Simulation summary

Q: What does DFT (PBEsol) give for Pb substituting for Cu in CaLaCuSe2Te (Cmcm) (1 in 6)?
A: The computed largest energy gap near the Fermi level is 0.544 eV and the computed HOMO-LUMO gap is 0.000 eV.

Q: What does DFT (r2SCAN) give for IrCo<sub>5</sub>V<sub>6</sub> (No. 71)?
A: The electronic density of states near the Fermi level (within about 0.4 eV) is 0.725 states/eV per atom, the spin polarization near E<sub>F</sub> is 68.92 % and the max. atomic spin moment m<sub>s</sub> is 1.567 μ_B.

Q: What does hybrid DFT (HSE06) give for SrTaNO2 (Pmc21)?
A: The computed energy band gap is 1.92 eV.
Experiment gives SrTaNO2 (I4/mcm) a band gap of 2.1 eV.

Q: What does DFT (r2SCAN) give for a Pb substitutional on Al in AlAuTi (No. 216) (1 in 8)?
A: The lattice constant a is 6.115 angstrom, the average nearest-neighbor distance at the 4-coordinate dopant site is 2.760 angstrom and the relative change in volume per atom is 2.332 %.

Task: estimate the DFT (r2SCAN) result for Sr3Pd3GaSn2 (Amm2).
Answer: average distance from Sn to its 6 nearest neighbors 2.953 angstrom

Q: What does hybrid DFT (HSE06) give for a neutral C-site vacancy (next to 4 Si) in SiC (No. 38) (48-atom cell)?
A: The computed largest energy gap near the Fermi level is 1.068 eV and the computed HOMO-LUMO gap is 1.068 eV.
In the lab, undoped SiC (21R) shows a band gap of 2.85 eV (4 K, indirect, exciton energy gap (exciton binding energy not added)).

Q: What does HISS give for a 2D slab of PtSnS<sub>2</sub>Se<sub>2</sub> (No. 8) (1 layer)?
A: The computed energy band gap is 2.02 eV.

Q: What does r2SCAN+D3(BJ) give for SbSe (No. 12)?
A: The lattice constant a is 14.29 angstrom, the b is 3.932 angstrom, the unit-cell edge length c is 4.208 angstrom, the mass density is 5.702 g/cm^3, the mean nearest-neighbour distance is 2.659 angstrom and the β angle of the conventional unit cell is 98.42 degrees.

Q: What does DFT (LDA) give for Ca3Ga2O6 (I4/mmm) (remark: doubtful: it includes the strain energy of another functional's geometry)?
A: The heat of formation is -2.83 eV per atom.

Task: estimate the MVS result for a neutral Nb vacancy (site 3 of 3) in Nb2SSe3 (P-6m2) (36-atom cell) (remark: doubtful: the cells may differ in a second way, such as a distortion that only some of them made, so their differences needn't come from the stated change).
Answer: electronic density of states near the Fermi level (within about 0.4 eV) 0.703 states/eV per atom

Q: What does PET-OMat-S (machine-learned potential) give for SiGe<sub>3</sub>C<sub>4</sub> (No. 8)?
A: The atomic volume is 11.7 Å^3/atom.

Task: estimate the OFR2 result for WGe<sub>2</sub> (No. 139).
Answer: electronic density of states near the Fermi level (within about 0.4 eV) 0.258 states/eV per atom